CsGaCr2O8 (#164) / r²SCAN / average Bader charge of Cs 0.93 e / average Bader charge of Ga 2.13 e / average Bader charge of Cr 2.22 e / average Bader charge of O -0.94 e
C2H6AlBr3Te (#57) / r2SCAN+rVV10 / average Bader charge of Al 2.28 e / average Bader charge of C -0.37 e / average Bader charge of H 0.08 e / average Bader charge of Te 0.34 e / average Bader charge of Br -0.79 e
Li2SrCl4 (I-42d) / r²SCAN / average Bader charge of Li 0.91 e / average Bader charge of Sr 1.65 e / average Bader charge of Cl -0.87 e
LaYIrPd (#216) / r²SCAN / average Bader charge of La 1.40 e / average Bader charge of Y 1.68 e / average Bader charge of Ir -1.88 e / average Bader charge of Pd -1.19 e